Q: What does r²SCAN give for As1 Sb1 Sn1 Zn1 in I212121 ((1,1) superlattice)?
A: The density of states within about 0.4 eV of the Fermi level is 0.033 states/eV per atom.

Task: estimate the PBEsol result for Al1 B2 In1 N4 in P3m1 ((3,3) superlattice).
Answer: density of states within about 0.4 eV of the Fermi level 0.047 states/eV per atom

Task: estimate the PBEsol result for SnSb in P6/mmm (4 + 4 superlattice).
Answer: density of states within about 0.4 eV of the Fermi level 0.529 states/eV per atom

Q: What does LDA give for TiSiGe2 in P-4m2?
A: The density of states within about 0.4 eV of the Fermi level is 0.681 states/eV per atom.

Task: estimate the LDA result for Ag3 Au3 Sn2 in P-6m2 (remark: doubtful: the average over energy may be far from the value at the Fermi level itself, and can even change the other way).
Answer: density of states within about 0.4 eV of the Fermi level 0.293 states/eV per atom

Q: What does r²SCAN give for Pt2 S1 Se1 Te2 in P3m1?
A: The density of states within about 0.4 eV of the Fermi level is 0.278 states/eV per atom.

Q: What does r²SCAN give for Ag3 Al3 Li2 in Pmmm ((1,1) superlattice)?
A: The density of states within about 0.4 eV of the Fermi level is 0.217 states/eV per atom.

Q: What does PBE give for Hf1 Nb1 Si8 Ti1 V1 in Cm ((1,1) superlattice)?
A: The density of states within about 0.4 eV of the Fermi level is 0.453 states/eV per atom.

Q: What does PBE give for Cd2 Mn1 Ni1 S4 in P3m1 ((1,1) superlattice)?
A: The density of states within about 0.4 eV of the Fermi level is 0.382 states/eV per atom, the spin polarisation near the Fermi level is -21.65 % and the largest spin moment on one atom is 4.159 μB.

Q: What does PBE give for CoNiGeSi in Pmn21 (2 + 2 superlattice)?
A: The density of states within about 0.4 eV of the Fermi level is 0.450 states/eV per atom.

Q: What does SCAN give for Al2 As1 P1 in Pmmn ((4,4) superlattice)?
A: The density of states within about 0.4 eV of the Fermi level is 0.268 states/eV per atom.

Task: estimate the r²SCAN result for Ag in C2/m.
Answer: density of states within about 0.4 eV of the Fermi level 0.260 states/eV per atom